DFT results

| compound | space group | system | measured | functional | result |
|---|---|---|---|---|---|
| ordered Ge0.9Sn0.1 | R3m | neutral vacancy on the Ge sublattice (site 5 of 9), supercell size: 30 atoms | - | DFT-PBE | N(E) within ~0.4 eV of E_F 0.229 states/eV per atom |
| LiBO2 | P21/c | (010) slab, 6.6 Å thick film | - | DFT-PBEsol | valence band maximum below the vacuum level 6.37 eV |
| ReMoS2Te2 | Imm2 | - | - | DFT-PBE | N(E) within ~0.4 eV of E_F 0.412 states/eV per atom |
| SnPb4Se5 | R-3m | (11-20) slab, 6.4 Å thick film | - | DFT-r2SCAN | WF 4.06 eV |
| GeSb2Te4 | R-3m | (10-11) slab, 3.7 Å thick film | - | DFT-PBEsol | mean nearest-neighbour (NN) spacing 2.880 Å; extent of the slab's atomic coordinates along the surface normal 3.897 Å; minimum interatomic distance 2.839 Å |
| Nb3ZrC4 | R-3m | neutral native C interstitial, supercell size: 32 atoms | - | DFT-PBE | N(E) within ~0.4 eV of E_F 0.323 states/eV per atom |
| SnMgN2 | R3m | - | - | PET-OMAD-S (machine-learned potential) | V/N 14.1 Å³/atom |
| hcp Cu | P63/mmc | - | Cu (fcc, Fm-3m): density 8890 kg/m³ | DFT-PBE | a 2.565 Å; c lattice constant 4.243 Å; mass per unit volume 8.725 g/cm3; mean nearest-neighbour (NN) spacing 2.565 Å; minimum interatomic distance 2.565 Å |